Calculated properties

Formula & Symmetry & Method & Result \\
\hline
RbTlAl2Cl8 & R-3 & r²SCAN+rVV10 & Cl 3p orbital occupancy per atom 5.5; mean energy of the filled chlorine 3p states measured from the valence band edge -1.55 eV \\
ZrTa5C5 & C2/m & r2SCAN meta-GGA & Zr 4d orbital occupancy per atom 2.9; Ta 5d orbital occupancy per atom 3.8; centre of gravity of the occupied Ta 5d states with respect to the Fermi energy -3.94 eV; C 2p orbital occupancy per atom 3.3; centre of gravity of the occupied C 2p states with respect to the Fermi energy -4.56 eV \\
Rb$_{2}$K$_{2}$HgBi$_{2}$ & R$\bar{3}$m & r²SCAN+rVV10 & Bi 6s orbital occupancy per atom 1.8; mean energy of the filled bismuth 6s states measured from the valence band edge -9.78 eV; Bi 6p orbital occupancy per atom 4.5; mean energy of the filled bismuth 6p states measured from the valence band edge -0.72 eV \\
FrLi$_{3}$S$_{2}$ & C2/m & r2SCAN meta-GGA & S 3p orbital occupancy per atom 5.4; mean energy of the filled sulfur 3p states measured from the valence band edge -1.12 eV \\
Ca$_{3}$Ru$_{4}$Sn$_{4}$ & I$\bar{4}$3m & r2SCAN meta-GGA & Ru 4d orbital occupancy per atom 7.6; centre of gravity of the occupied Ru 4d states with respect to the Fermi energy -2.18 eV; Sn 5s orbital occupancy per atom 1.5; centre of gravity of the occupied Sn 5s states with respect to the Fermi energy -7.77 eV; Sn 5p orbital occupancy per atom 3.1; centre of gravity of the occupied Sn 5p states with respect to the Fermi energy -2.72 eV \\
Hf$_{4}$GaAlC$_{2}$ & P$\bar{6}$m2 & r2SCAN meta-GGA & Al 3p orbital occupancy per atom 2.3; centre of gravity of the occupied Al 3p states with respect to the Fermi energy -2.24 eV; C 2p orbital occupancy per atom 3.3; centre of gravity of the occupied C 2p states with respect to the Fermi energy -3.48 eV \\
MgMn$_{5}$Ti(PO$_{4}$)$_{6}$ & P1 & r²SCAN+U & O 2p orbital occupancy per atom 5.1; mean energy of the filled oxygen 2p states measured from the valence band edge -4.30 eV \\
Na$_{5}$EuTaP$_{4}$ & Cc & r2SCAN meta-GGA & Eu 5d orbital occupancy per atom 1.6; Eu 4f orbital occupancy per atom 6.9; mean energy of the filled europium 4f states measured from the valence band edge -0.11 eV; Ta 5d orbital occupancy per atom 3.9; P 3p orbital occupancy per atom 4.2; mean energy of the filled phosphorus 3p states measured from the valence band edge -2.56 eV \\
La$_{2}$Pt$_{3}$Al$_{4}$Sn & P$\bar{4}$m2 & r2SCAN meta-GGA & Al 3p orbital occupancy per atom 2.1; centre of gravity of the occupied Al 3p states with respect to the Fermi energy -3.13 eV; Sn 5s orbital occupancy per atom 1.2; centre of gravity of the occupied Sn 5s states with respect to the Fermi energy -8.16 eV; Sn 5p orbital occupancy per atom 2.7; centre of gravity of the occupied Sn 5p states with respect to the Fermi energy -3.68 eV \\
KBeAsO$_{4}$ & I$\bar{4}$ & r2SCAN meta-GGA & K 3p orbital occupancy per atom 6.0; mean energy of the filled potassium 3p states measured from the valence band edge -10.49 eV; As 4s orbital occupancy per atom 0.5; mean energy of the filled arsenic 4s states measured from the valence band edge -8.33 eV; As 4p orbital occupancy per atom 1.2; mean energy of the filled arsenic 4p states measured from the valence band edge -4.51 eV \\
C$_{11}$H$_{19}$NO$_{6}$ & P2$_{1}$ & r²SCAN+rVV10 & N 2p orbital occupancy per atom 3.9; mean energy of the filled nitrogen 2p states measured from the valence band edge -4.61 eV \\
Bi$_{2}$Sn$_{2}$Te$_{2}$S$_{3}$ & P$\bar{3}$m1 & r²SCAN+rVV10 & Te 5s orbital occupancy per atom 1.9; mean energy of the filled tellurium 5s states measured from the valence band edge -11.07 eV; Te 5p orbital occupancy per atom 4.3; mean energy of the filled tellurium 5p states measured from the valence band edge -2.64 eV; S 3p orbital occupancy per atom 4.6; mean energy of the filled sulfur 3p states measured from the valence band edge -3.33 eV \\